Simulation summary

GaN2Ta (P3m1, trigonal), cell parameters taken from TaAlN2 by DFT-PBE => average DOS within approximately ±0.2 eV of the Fermi level 0.430 states/eV per atom, ⟨vF⟩ 3.830 10⁵ m/s
B3 BeTe, uniaxial strain ε = -1% along [111] by GFN1-xTB (tight binding) => volume 21.3 Å³ per atom
rock-salt LiCl (Fm-3m) by DFT-r2SCAN => electron effective mass m* 0.46 m₀
oldhamite (CaS) by HSE06@PBE => computed energy gap 3.51 eV [observed: band gap 4.4 eV]